First-principles data

In2GaAlSb4 (space group Pmm2); PBE+D3(BJ); calculated gap between filled and empty levels 0.101 eV
ordered AlSb0.5As0.5 (space group P-4m2), aluminum-site lead, 1/16 substitution; DFT-PBE; calculated gap between filled and empty levels 0.000 eV; calculated widest gap near the Fermi level 0.207 eV
YSc7N8 (space group P2/m), C substituting for N (site 2 of 4), 1 in 16; DFT-PBEsol; calculated gap between filled and empty levels 0.000 eV
rock-salt ScN (space group Fm-3m); DFT (LDA); calculated gap between filled and empty levels 0.103 eV
InGaSeTe (space group P-6m2), tellurium-site bismuth, 1/8 substitution; DFT (LDA) (remark: doubtful: the moment doesn't fit the electron count, so bands are partly filled on this k-mesh); calculated gap between filled and empty levels 0.000 eV
LaAlSi (space group I4_1md), neutral aluminum on the lanthanum site, 30 atoms per supercell; PBEsol+D3(BJ); calculated gap between filled and empty levels 0.000 eV
In3AsSb2 (space group Imm2), -0.75% biaxial strain in the (100) plane ({110} of the parent cubic lattice); AM05; calculated gap between filled and empty levels 0.028 eV
ordered Ta0.5Nb0.5P (space group Imm2), neutral niobium on the tantalum site, -2% biaxial strain in the (001) plane ({001} in the parent tetragonal cell), 36-atom supercell; DFT-HSE06; calculated gap between filled and empty levels 0.188 eV